Simulation summary

When rocksalt cadmium oxide(110) (8.3 Å film) is calculated with PET-OMAD-S (machine-learned potential), the specific surface energy is 1.34 J m-2. When CdO (Fm-3m) is measured, the mean surface energy is 0.5 J/m² (rough surface enthalpy from heat of dissolution of powder, heat of solution calorimetry).
We ran DFT (PBEsol) on the (010) surface of orthorhombic MgSiN2 [Pna21] (9.7 Å film) and found that its specific surface energy is 2.13 J m-2.
We ran MACE-MPA-0 (machine-learned potential) on the (100) surface of HfCoNiSi2 [I-4m2] (3.7 Å film) and found that its specific surface energy is 2.16 J m-2.
When orthorhombic Ni2GaSb(100) [No. 31] (7.3 Å film) is calculated with DFT (PBE) (remark: doubtful: it includes the strain energy of another functional's geometry), the specific surface energy is 1.07 J m-2.
When the (110) surface of NiCoAl [F-43m] (7.8 Å film) is calculated with MACE-MPA-0 (machine-learned potential), the specific surface energy is 1.45 J m-2.
We ran DFT (PBE) on trigonal NbVN2(11-20) [No. 156] (9.3 Å film) and found that its specific surface energy is 1.40 J m-2.
We ran DFT (PBEsol) on orthorhombic Sc2AlN3(001) [No. 71] (18.3 Å film) and found that its specific surface energy is 2.81 J m-2.
When monoclinic ordered Sb2Se1.5Te1.5(010) [No. 12] (6.2 Å film) is calculated with r2SCAN meta-GGA (remark: doubtful: it includes the strain energy of another functional's geometry), the specific surface energy is 0.43 J m-2.
We ran SevenNet-0 (machine-learned potential) on the (11-20) facet of nickeline (nickel arsenide) (3.6 Å film) and found that its specific surface energy is 0.54 J m-2.
When monoclinic Ba2LaNbO6(010) [No. 12] (6.1 Å film) is calculated with MACE-MPA-0 (machine-learned potential), the specific surface energy is 0.92 J m-2.
We ran DFT (PBE) on hexagonal ordered Zr0.5Ti0.5N(11-20) [No. 187] (7.7 Å film) and found that its specific surface energy is 2.41 J m-2.
When orthorhombic W2MoSi6(001) [No. 71] (19.4 Å film) is calculated with r2SCAN meta-GGA (remark: doubtful: it includes the strain energy of another functional's geometry), the specific surface energy is 2.88 J m-2.
We ran DFT (PBEsol) on monoclinic PbSi5(110) [No. 12] (11.6 Å film) and found that its specific surface energy is 1.12 J m-2.
We ran DFT (PBE) on B3 aluminum antimonide(110) (8.7 Å film) and found that its specific surface energy is 0.54 J m-2.
We ran PET-OMat-S (machine-learned potential) on the (110) surface of InN [F-43m] (10.7 Å film) and found that its specific surface energy is 1.31 J m-2.
We ran DFT (PBEsol) on the (100) surface of BPS4 [I-4] (10.6 Å film) and found that its specific surface energy is 0.59 J m-2.